Task: estimate the DFT-r2SCAN result for the (1 1 1) facet of cubic dititanium carbide.
Answer: surface energy 2.5 J/m^2

Task: estimate the DFT-r2SCAN result for the (0001) facet of Ba3Se5Si [P63mc, #186] (remark: perhaps lowered by a distortion).
Answer: surface energy 0.4 J/m^2